PBE+D3(BJ) predicts that Cd substituting for Al (site 2 of 4) in Al4Se3S in P3m1 (under +3% of biaxial strain in the (0001) plane, 1 in 16) has a substitution energy of 1.3 eV.

PBEsol gives Ti replacing In (Ti_In) in alpha-copper indium diselenide (1 in 8) a substitution energy of -0.5 eV.

PBE gives Pt replacing Ag (Pt_Ag) in AgTa2Sb3 in P-4m2 (1 in 4) (remark: doubtful: it includes the strain energy of another functional's geometry) a substitution energy of -1.2 eV.

WC gives N replacing C (N_C) (5-fold site) in HfC (hafnium carbide) in P63mc (1 in 16) (remark: doubtful: it includes the strain energy of another functional's geometry) a substitution energy of -2.6 eV.

PET-OMat-S (machine-learned potential) gives Mn replacing Co (Mn_Co) in CoNi2Si6 in P-3m1 (1 in 4) a substitution energy of 1.0 eV.

rev-vdW-DF2 predicts that As replacing Te (As_Te) (site 2 of 3) in WMoSeTe3 in P3m1 (1 in 12) (remark: doubtful) has a substitution energy of 0.6 eV.

PBE gives Cs replacing Rb (Cs_Rb) (17-fold site) in Rb4Au7Sn2 in R-3m (1 in 8) a substitution energy of 0.0 eV.

PBE gives O substituting for N (site 3 of 4) in α-Si3N4 in P31c (1 in 16) a substitution energy of 0.8 eV.

MACE-MPA-0 (machine-learned potential) gives B replacing C (B_C) (next to 4 Si) in HfSi4C5 in I-4 (1 in 20) a substitution energy of 1.3 eV.

PBE predicts that Ag replacing Pd (Ag_Pd) in Pt3PdSi2 in C222 (1 in 4) has a substitution energy of 1.6 eV.

RPBE predicts that S substituting for N in w-BN in P63mc (1 in 18) (remark: doubtful: it includes the strain energy of another functional's geometry) has a substitution energy of 8.2 eV.

optB86b-vdW predicts that W replacing Mo (W_Mo) in 2H-molybdenum disulfide (under +0.75% of biaxial strain in the (0001) plane, 1 in 8) (remark: doubtful: it includes the strain energy of another functional's geometry) has a substitution energy of 0.2 eV.

LDA gives Si replacing Ga (Si_Ga) (site 2 of 2) in In2Ga2AlSb5 in C2 (1 in 6) (remark: doubtful: it includes the strain energy of another functional's geometry) a substitution energy of 1.4 eV.

PBEsol gives Hf replacing Nb (Hf_Nb) in Zr2TaNbN4 in Pmm2 (1 in 4) (remark: doubtful: two programs disagree under PBEsol) a substitution energy of -1.1 eV.

PBEsol predicts that B replacing C (B_C) in HfWCN in P3m1 (1 in 9) (remark: doubtful: it includes the strain energy of another functional's geometry) has a substitution energy of 1.1 eV.

PBEsol gives Zn substituting for B in Li3BN2 in P42/mnm (1 in 4) a substitution energy of 5.1 eV.

r²SCAN+D3(BJ) predicts that P replacing S (P_S) in TaMoS2Se2 in P-6m2 (1 in 8) has a substitution energy of 2.2 eV.

LDA predicts that Cd replacing Sn (Cd_Sn) in Li2AgSn in Fm-3m (1 in 8) has a substitution energy of 0.2 eV.

optB86b-vdW gives Cd substituting for Zn in B2 MnZn in Pm-3m (1 in 16) (remark: doubtful: it includes the strain energy of another functional's geometry) a substitution energy of 0.8 eV.

MACE-MPA-0 (machine-learned potential) predicts that Bi replacing Pt (Bi_Pt) (site 2 of 2) in PdPtS2 in Pmm2 (1 in 8) has a substitution energy of 0.9 eV.

PW91 predicts that In replacing Al (In_Al) in AlGaO3 in P-1 (1 in 6) (remark: doubtful: it includes the strain energy of another functional's geometry) has a substitution energy of 4.4 eV.

PBE predicts that Sb replacing Mg (Sb_Mg) (next to 1 S and 3 Te) in Mg3S2Te in P3m1 (1 in 12) has a substitution energy of 3.3 eV.

PBEsol+D3 predicts that C replacing N (C_N) (site 2 of 6) in GaAlN2 in Cm (1 in 12) (remark: doubtful: it includes the strain energy of another functional's geometry) has a substitution energy of 4.6 eV.

LDA gives Li replacing Na (Li_Na) in NaMgBO3 in C2/c (1 in 6) (remark: doubtful: it includes the strain energy of another functional's geometry) a substitution energy of -0.1 eV.